{"formula": "fluorite-type tin dioxide", "xc": "LDA", "relative total energy (Cc phase taken as zero) [meV per atom]": -220.1}